Calculated properties

When orthorhombic La4AuGaO [#63] is calculated with r²SCAN, the plasma energy ħω_p is 1.03 eV, the rms band velocity at the Fermi level is 2.13 ×10⁵ m/s, the product of electrical resistivity ρ and carrier mean free path λ is 110 ×10⁻¹⁶ Ω m², the minimum plasma energy ħω_p is 0.95 eV, the ωp,max is 1.16 eV and the electrical resistivity times electron mean free path (ρ·λ) for transport along the best axis is 93.6 ×10⁻¹⁶ Ω m². We ran r²SCAN on V2P5 [Pnma] and found that its magnetic moment per atom is 0.00 Bohr magnetons per atom. We ran r²SCAN on rhombohedral Ag3BiS3 [#148] and found that its atomic volume is 22.6 Å3/atom. When orthorhombic WNi2Rh3 [#65] is calculated with r²SCAN, the L* is 85, the CIELAB a* is 1, the CIELAB b* (+ yellow, − blue) is 0.00 and the CIELAB chroma C* is 1.